Crystal; Symmetry; System; Theory; Result; experiment
CuNiPd4Sn2; Pmmm; [010], [001] shear strain component = +3%; r2SCAN; "mean nearest-neighbour distance 2.688 angstrom; shortest Ni–X distance (X in the first shell) 2.653 angstrom; distance from nickel to the furthest atom in its first coordination sphere 2.802 angstrom"; -
In2MoO8Sb; Cmmm; -; TASK; largest local magnetic moment (spin contribution) 0.955 μB; -
Br2Cl4CsMnRb; I-4m2; fixed CsKMnCl4Br2 cell; HSE06; net magnetization 0.33 Bohr magnetons per atom; -
MgO8W2Zn; P2; -; PBEsol; calculated bandgap 3.08 eV; -
hcp cobalt metal; -; -; PBEsol; "shear sound speed (polycrystalline) 3.557 km/s; elastic-constant Debye temperature T_D 542.8 K"; transverse speed of sound = 3.1 km/s (293 K), Debye temperature = 445 K (hcp)
N3TiVZr; P3m1; -; PET-OMat-S (machine-learned potential); bulk elastic modulus 245 GPa; -
BaLi4As2; R-3m; on the lattice of BaLi4Sb2; HSEsol; calculated lowest direct band-gap energy E_dir 1.438 eV; -
Co2GePdSi2; P4/mmm; at 12 GPa; r2SCAN; "reflectivity at 589 nm 52.46 %; index of refraction at 589 nm 2.523; imaginary part of the refractive index at 589 nm 2.970; index of refraction at 193 nm 2.817; imaginary part of the refractive index at 193 nm 2.286"; -